gas-phase reaction SiMe3(acac) → SiMe2(acac) + Me, acac: acetylacetonato; a collision-limit estimate on ωB97M-V//PBE0-D3(BJ) (remark: not checked against measurements); log10 of the upper-bound first-order rate constant (s⁻¹) in the high-pressure limit at 200 °C -3.0; log10 of the upper-bound first-order rate constant (s⁻¹) in the high-pressure limit at 300 °C 0.6; log10 of the upper-bound first-order rate constant (s⁻¹) in the high-pressure limit at 400 °C 3.2
gas-phase reaction Ru(nacnac)2 → Ru(nacnac) + nacnac, nacnac: N,N'-dimethyl-2,4-pentanediiminato; a collision-limit estimate on PBE0-D3(BJ) (remark: not checked against measurements; a ground state's spin is unsure); log10 of the upper-bound first-order rate constant (s⁻¹) in the high-pressure limit at 200 °C -23.5; log10 of the upper-bound first-order rate constant (s⁻¹) in the high-pressure limit at 300 °C -15.5; log10 of the upper-bound first-order rate constant (s⁻¹) in the high-pressure limit at 400 °C -9.9
gas-phase reaction Ir(hfac)(CO)2 → Ir(CO)2 + hfac, hfac: hexafluoroacetylacetonato; a collision-limit estimate on CCSD(T)//PBE0-D3(BJ) (remark: not checked against measurements; spin-orbit coupling is treated only roughly); log10 of the upper-bound first-order rate constant (s⁻¹) in the high-pressure limit at 200 °C -29.5; log10 of the upper-bound first-order rate constant (s⁻¹) in the high-pressure limit at 300 °C -20.7; log10 of the upper-bound first-order rate constant (s⁻¹) in the high-pressure limit at 400 °C -14.5
gas-phase reaction ReO3H → ReO3 + H; a collision-limit estimate on r²SCAN-D4//PBE0-D3(BJ) (remark: not checked against measurements); log10 of the upper-bound first-order rate constant (s⁻¹) in the high-pressure limit at 200 °C -20.3; log10 of the upper-bound first-order rate constant (s⁻¹) in the high-pressure limit at 300 °C -13.8; log10 of the upper-bound first-order rate constant (s⁻¹) in the high-pressure limit at 400 °C -9.2
gas-phase reaction LaCp2Et → LaCp2 + Et; a collision-limit estimate on ωB97M(2)//PBE0-D3(BJ) (remark: not checked against measurements); log10 of the upper-bound first-order rate constant (s⁻¹) in the high-pressure limit at 200 °C -10.4; log10 of the upper-bound first-order rate constant (s⁻¹) in the high-pressure limit at 300 °C -5.5; log10 of the upper-bound first-order rate constant (s⁻¹) in the high-pressure limit at 400 °C -2.0
gas-phase reaction Pt(CO)3(PF3) → Pt(CO)3 + PF3; a collision-limit estimate on ωB97M(2)//PBE0-D3(BJ) (remark: not checked against measurements); log10 of the upper-bound first-order rate constant (s⁻¹) in the high-pressure limit at 200 °C 9.2; log10 of the upper-bound first-order rate constant (s⁻¹) in the high-pressure limit at 300 °C 10.8; log10 of the upper-bound first-order rate constant (s⁻¹) in the high-pressure limit at 400 °C 12.0
gas-phase reaction Zr(OMe)4(NHMe2) → Zr(OMe)4 + HNMe2; a collision-limit estimate on ωB97M(2)//PBE0-D3(BJ) (remark: not checked against measurements); log10 of the upper-bound first-order rate constant (s⁻¹) in the high-pressure limit at 200 °C 9.7; log10 of the upper-bound first-order rate constant (s⁻¹) in the high-pressure limit at 300 °C 11.1; log10 of the upper-bound first-order rate constant (s⁻¹) in the high-pressure limit at 400 °C 12.0
the gas-phase reaction SiH2(SMe2) → SiH2 + Me2S; a collision-limit estimate on ωB97M-V//PBE0-D3(BJ) (remark: not checked against measurements); log10 of the upper-bound first-order rate constant (s⁻¹) in the high-pressure limit at 200 °C 5.2; log10 of the upper-bound first-order rate constant (s⁻¹) in the high-pressure limit at 300 °C 7.2; log10 of the upper-bound first-order rate constant (s⁻¹) in the high-pressure limit at 400 °C 8.6
gas-phase reaction TaMeCl4 → TaCl4 + Me; a collision-limit estimate on ωB97M-V//PBE0-D3(BJ) (remark: not checked against measurements); log10 of the upper-bound first-order rate constant (s⁻¹) in the high-pressure limit at 200 °C -6.1; log10 of the upper-bound first-order rate constant (s⁻¹) in the high-pressure limit at 300 °C -1.9; log10 of the upper-bound first-order rate constant (s⁻¹) in the high-pressure limit at 400 °C 1.1
the gas-phase reaction TiEt2 → TiEt + Et; a collision-limit estimate on CCSD(T)//PBE0-D3(BJ) (remark: not checked against measurements; a ground state's spin is unsure); log10 of the upper-bound first-order rate constant (s⁻¹) in the high-pressure limit at 200 °C -9.1; log10 of the upper-bound first-order rate constant (s⁻¹) in the high-pressure limit at 300 °C -4.1; log10 of the upper-bound first-order rate constant (s⁻¹) in the high-pressure limit at 400 °C -0.6
gas-phase reaction SnMeCl3 → SnCl3 + Me; a collision-limit estimate on ωB97M(2)//PBE0-D3(BJ) (remark: not checked against measurements); log10 of the upper-bound first-order rate constant (s⁻¹) in the high-pressure limit at 200 °C -14.1; log10 of the upper-bound first-order rate constant (s⁻¹) in the high-pressure limit at 300 °C -8.5; log10 of the upper-bound first-order rate constant (s⁻¹) in the high-pressure limit at 400 °C -4.5
gas-phase reaction SnMe3(OMe) → SnMe3 + OMe; a collision-limit estimate on ωB97M-V//PBE0-D3(BJ) (remark: not checked against measurements); log10 of the upper-bound first-order rate constant (s⁻¹) in the high-pressure limit at 200 °C -18.9; log10 of the upper-bound first-order rate constant (s⁻¹) in the high-pressure limit at 300 °C -12.4; log10 of the upper-bound first-order rate constant (s⁻¹) in the high-pressure limit at 400 °C -7.8
gas-phase reaction [GaMeCl2]2 → 2 GaMeCl2; a collision-limit estimate on r²SCAN-D4//PBE0-D3(BJ) (remark: not checked against measurements); log10 of the upper-bound first-order rate constant (s⁻¹) in the high-pressure limit at 200 °C 7.7; log10 of the upper-bound first-order rate constant (s⁻¹) in the high-pressure limit at 300 °C 9.7; log10 of the upper-bound first-order rate constant (s⁻¹) in the high-pressure limit at 400 °C 11.1
gas-phase reaction ZnCl2(NH3) → ZnCl2 + NH3; a collision-limit estimate on ωB97M-V//PBE0-D3(BJ) (remark: not checked against measurements); log10 of the upper-bound first-order rate constant (s⁻¹) in the high-pressure limit at 200 °C 6.1; log10 of the upper-bound first-order rate constant (s⁻¹) in the high-pressure limit at 300 °C 7.7; log10 of the upper-bound first-order rate constant (s⁻¹) in the high-pressure limit at 400 °C 8.8
gas-phase reaction GeH2Me2 → GeHMe2 + H; a collision-limit estimate on ωB97M(2)//PBE0-D3(BJ) (remark: not checked against measurements); log10 of the upper-bound first-order rate constant (s⁻¹) in the high-pressure limit at 200 °C -22.5; log10 of the upper-bound first-order rate constant (s⁻¹) in the high-pressure limit at 300 °C -15.6; log10 of the upper-bound first-order rate constant (s⁻¹) in the high-pressure limit at 400 °C -10.7
gas-phase reaction Si(OMe)3(StBu) → Si(OMe)3 + StBu; a collision-limit estimate on ωB97M(2)//PBE0-D3(BJ) (remark: not checked against measurements); log10 of the upper-bound first-order rate constant (s⁻¹) in the high-pressure limit at 200 °C -23.9; log10 of the upper-bound first-order rate constant (s⁻¹) in the high-pressure limit at 300 °C -16.2; log10 of the upper-bound first-order rate constant (s⁻¹) in the high-pressure limit at 400 °C -10.8
gas-phase reaction In(Me-amd) → In + Me-amd, Me-amd: N,N'-dimethylacetamidinato; a collision-limit estimate on PBE0-D3(BJ) (remark: not checked against measurements; spin-orbit coupling is treated only roughly); log10 of the upper-bound first-order rate constant (s⁻¹) in the high-pressure limit at 200 °C -17.2; log10 of the upper-bound first-order rate constant (s⁻¹) in the high-pressure limit at 300 °C -11.4; log10 of the upper-bound first-order rate constant (s⁻¹) in the high-pressure limit at 400 °C -7.3
gas-phase reaction ZnCl(dmp) → ZnCl + dmp, dmp: 3-dimethylaminopropyl; a collision-limit estimate on ωB97M(2)//PBE0-D3(BJ) (remark: not checked against measurements); log10 of the upper-bound first-order rate constant (s⁻¹) in the high-pressure limit at 200 °C -20.1; log10 of the upper-bound first-order rate constant (s⁻¹) in the high-pressure limit at 300 °C -13.1; log10 of the upper-bound first-order rate constant (s⁻¹) in the high-pressure limit at 400 °C -8.3
gas-phase reaction Zr(NMe2)4(py) → Zr(NMe2)4 + pyridine, py: pyridine; a collision-limit estimate on PBE0-D3(BJ) (remark: not checked against measurements; at the collision or kT/h limit); log10 of the upper-bound first-order rate constant (s⁻¹) in the high-pressure limit at 200 °C 13.0
the gas-phase reaction AlMe2F → AlMe2 + F; a collision-limit estimate on CCSD(T)//PBE0-D3(BJ) (remark: not checked against measurements); log10 of the upper-bound first-order rate constant (s⁻¹) in the high-pressure limit at 200 °C -57.7; log10 of the upper-bound first-order rate constant (s⁻¹) in the high-pressure limit at 300 °C -44.7; log10 of the upper-bound first-order rate constant (s⁻¹) in the high-pressure limit at 400 °C -35.6
gas-phase reaction La(NCO)3 → La(NCO)2 + NCO; a collision-limit estimate on ωB97M(2)//PBE0-D3(BJ) (remark: not checked against measurements); log10 of the upper-bound first-order rate constant (s⁻¹) in the high-pressure limit at 200 °C -37.5; log10 of the upper-bound first-order rate constant (s⁻¹) in the high-pressure limit at 300 °C -27.7; log10 of the upper-bound first-order rate constant (s⁻¹) in the high-pressure limit at 400 °C -20.8
gas-phase reaction WF5(OH) → WF5 + OH; a collision-limit estimate on ωB97M-V//PBE0-D3(BJ) (remark: not checked against measurements); log10 of the upper-bound first-order rate constant (s⁻¹) in the high-pressure limit at 200 °C -24.3; log10 of the upper-bound first-order rate constant (s⁻¹) in the high-pressure limit at 300 °C -16.9; log10 of the upper-bound first-order rate constant (s⁻¹) in the high-pressure limit at 400 °C -11.7
gas-phase reaction TiPhCl3 → TiCl3 + Ph; a collision-limit estimate on r²SCAN-D4//PBE0-D3(BJ) (remark: not checked against measurements); log10 of the upper-bound first-order rate constant (s⁻¹) in the high-pressure limit at 200 °C -10.1; log10 of the upper-bound first-order rate constant (s⁻¹) in the high-pressure limit at 300 °C -5.1; log10 of the upper-bound first-order rate constant (s⁻¹) in the high-pressure limit at 400 °C -1.5
gas-phase reaction ReO3(OtBu) → ReO3 + OtBu; a collision-limit estimate on CCSD(T)//PBE0-D3(BJ) (remark: not checked against measurements); log10 of the upper-bound first-order rate constant (s⁻¹) in the high-pressure limit at 200 °C -27.3; log10 of the upper-bound first-order rate constant (s⁻¹) in the high-pressure limit at 300 °C -19.1; log10 of the upper-bound first-order rate constant (s⁻¹) in the high-pressure limit at 400 °C -13.4
the gas-phase reaction GeHBr3 → GeHBr2 + Br; a collision-limit estimate on r²SCAN-D4//PBE0-D3(BJ) (remark: not checked against measurements); log10 of the upper-bound first-order rate constant (s⁻¹) in the high-pressure limit at 200 °C -16.8; log10 of the upper-bound first-order rate constant (s⁻¹) in the high-pressure limit at 300 °C -10.9; log10 of the upper-bound first-order rate constant (s⁻¹) in the high-pressure limit at 400 °C -6.7
gas-phase reaction Al(NMe2)(OH)2 → Al(NMe2)(OH) + OH; a collision-limit estimate on ωB97M-V//PBE0-D3(BJ) (remark: not checked against measurements); log10 of the upper-bound first-order rate constant (s⁻¹) in the high-pressure limit at 200 °C -41.8; log10 of the upper-bound first-order rate constant (s⁻¹) in the high-pressure limit at 300 °C -31.4; log10 of the upper-bound first-order rate constant (s⁻¹) in the high-pressure limit at 400 °C -24.1
gas-phase reaction TeMe(SiMe3) → TeMe + SiMe3; a collision-limit estimate on ωB97M(2)//PBE0-D3(BJ) (remark: not checked against measurements; spin-orbit coupling is treated only roughly); log10 of the upper-bound first-order rate constant (s⁻¹) in the high-pressure limit at 200 °C -13.1; log10 of the upper-bound first-order rate constant (s⁻¹) in the high-pressure limit at 300 °C -7.6; log10 of the upper-bound first-order rate constant (s⁻¹) in the high-pressure limit at 400 °C -3.8
gas-phase reaction GeCl3(NMe2) → GeCl2(NMe2) + Cl; a collision-limit estimate on ωB97M-V//PBE0-D3(BJ) (remark: not checked against measurements); log10 of the upper-bound first-order rate constant (s⁻¹) in the high-pressure limit at 200 °C -23.3; log10 of the upper-bound first-order rate constant (s⁻¹) in the high-pressure limit at 300 °C -16.2; log10 of the upper-bound first-order rate constant (s⁻¹) in the high-pressure limit at 400 °C -11.2
gas-phase reaction TeBr → Te + Br; a collision-limit estimate on PBE0-D3(BJ) (remark: not checked against measurements; spin-orbit coupling is treated only roughly); log10 of the upper-bound first-order rate constant (s⁻¹) in the high-pressure limit at 200 °C -10.7; log10 of the upper-bound first-order rate constant (s⁻¹) in the high-pressure limit at 300 °C -6.3; log10 of the upper-bound first-order rate constant (s⁻¹) in the high-pressure limit at 400 °C -3.2
gas-phase reaction Ge(iPrCp)2 → Ge(iPrCp) + iPrCp; a collision-limit estimate on r²SCAN-D4//PBE0-D3(BJ) (remark: not checked against measurements); log10 of the upper-bound first-order rate constant (s⁻¹) in the high-pressure limit at 200 °C -6.1; log10 of the upper-bound first-order rate constant (s⁻¹) in the high-pressure limit at 300 °C -1.3; log10 of the upper-bound first-order rate constant (s⁻¹) in the high-pressure limit at 400 °C 2.1
the gas-phase reaction SnFCl3 → SnFCl2 + Cl; a collision-limit estimate on ωB97M(2)//PBE0-D3(BJ) (remark: not checked against measurements); log10 of the upper-bound first-order rate constant (s⁻¹) in the high-pressure limit at 200 °C -21.4; log10 of the upper-bound first-order rate constant (s⁻¹) in the high-pressure limit at 300 °C -14.6; log10 of the upper-bound first-order rate constant (s⁻¹) in the high-pressure limit at 400 °C -9.9
the gas-phase reaction Si(allyl)(NMe2)3 → Si(NMe2)3 + allyl; a collision-limit estimate on CCSD(T)//PBE0-D3(BJ) (remark: not checked against measurements; the program warned about an electronic state); log10 of the upper-bound first-order rate constant (s⁻¹) in the high-pressure limit at 200 °C -15.5; log10 of the upper-bound first-order rate constant (s⁻¹) in the high-pressure limit at 300 °C -9.3; log10 of the upper-bound first-order rate constant (s⁻¹) in the high-pressure limit at 400 °C -4.9